Crystal  Symmetry  System  Method  Remark  Result  expt.
Ba2AuO2Br  R-3m, no. 166  -  DFT (LDA)  -  theoretical minimum vertical band gap 2.209 eV  -
Mg3ZnSTe3  R3m  -  DFT (r2SCAN)  -  theoretical minimum vertical band gap 2.127 eV  -
CuAg3Cd2Ge2S2Te6  P1  at 2 GPa  DFT (PBEsol)  doubtful: the gap is so narrow that the bands may be crossed or inverted  theoretical minimum vertical band gap 0.140 eV  -
NiAs-type baria  -  biaxial ε∥ = -1.6%, (11-20) plane  evGW0@r2SCAN  -  theoretical minimum vertical band gap 3.954 eV; optical transition energy (median) 9.403 eV  unstrained BaO (NaCl type, Fm-3m): smallest direct gap = 3.98 eV (single crystal, 2 K, direct gap at X point)
K2NaP  P6_3/mmc, no. 194  -  hybrid DFT (HSE06)  -  theoretical minimum vertical band gap 0.976 eV; harmonic mean of the directional hole effective masses 0.946 m₀  -
Cd4Hg2SeTe5  Cm, no. 8  external pressure of 2 GPa  hybrid DFT (HSE06)  -  theoretical minimum vertical band gap 0.962 eV  -
ordered Rb1.5Cs0.5AgBi  Pm, no. 6  -  DSH  -  theoretical minimum vertical band gap 1.596 eV  -
PbZnSe2  I-42d  -  HSE06@PBE  -  theoretical minimum vertical band gap 1.868 eV  -
K5AgAs2  R-3m, no. 166  using the Rb5AgAs2 cell parameters  hybrid DFT (HSE06)  -  theoretical minimum vertical band gap 0.924 eV  -
CH5NS2  Pc, no. 7  external pressure of 4 GPa  HSE06+D3  -  theoretical minimum vertical band gap 2.270 eV  -
In2Al3NP4  R3m, no. 160  using the Ga2Al3NP4 cell parameters  hybrid DFT (HSE06)  -  theoretical minimum vertical band gap 0.597 eV  -
HgPbF6  R-3, no. 148  using the HgCrF6 cell parameters  hybrid DFT (HSE06)  -  theoretical minimum vertical band gap 3.167 eV  -
KAuCdTe2  P2/c  -  N12-SX  -  theoretical minimum vertical band gap 2.724 eV  -
K2NaGeOF5  I4mm  -  GW (G0W0 from r2SCAN)  -  theoretical minimum vertical band gap 7.286 eV  -
AgBaCoH6  F-43m, no. 216  using the NaBaCoH6 cell parameters  M05  -  theoretical minimum vertical band gap 4.773 eV  -
CS2  Cmce  at 4 GPa  HSE06+D3  -  theoretical minimum vertical band gap 3.238 eV  -
LiBSe2  I-42d  -1.5% uniaxial strain along [001]  hybrid DFT (HSE06)  -  theoretical minimum vertical band gap 2.774 eV; harmonic mean of the directional hole effective masses 0.371 m₀; optical transition energy (median) 7.154 eV; elastic strain energy 0.490 meV per atom; applied uniaxial stress (σ > 0 for tension) -0.560 GPa  -
2H delafossite copper aluminum dioxide  -  biaxially strained by +1.5% in the (10-10) plane, cell otherwise fixed  SCAN+rVV10  -  theoretical minimum vertical band gap 2.801 eV  -
RbSr2BiO5  Immm, no. 71  -  evGW0@r2SCAN  -  theoretical minimum vertical band gap 3.583 eV  -
carbon dioxide  P4_2/mnm, no. 136  external pressure of 1.5 GPa  TASK  -  theoretical minimum vertical band gap 9.420 eV  -
lithium hexafluorohafnate  P-31m, no. 162  external pressure of 9 GPa  DFT (PBEsol)  -  theoretical minimum vertical band gap 7.763 eV  -
tetragonal scheelite bismuth vanadium tetraoxide  -  biaxial ε∥ = +0.8%, (001) plane  hybrid DFT (HSE06)  -  theoretical minimum vertical band gap 3.503 eV; harmonic mean of the directional hole effective masses 1.079 m₀; elastic strain energy 1.161 meV per atom; mean in-plane stress σ∥ (positive = tensile) 1.813 GPa  -
beta-trisilicon tetranitride  -  -1.6% uniaxial deformation along [0001]  HSE06@PBE  -  theoretical minimum vertical band gap 6.267 eV  unstrained Si3N4 (γ, spinel, Fd-3m): band gap = 5.05 eV (direct)
GeNH6F  R3m, no. 160  -  DD-RSH-CAM  -  theoretical minimum vertical band gap 8.886 eV  -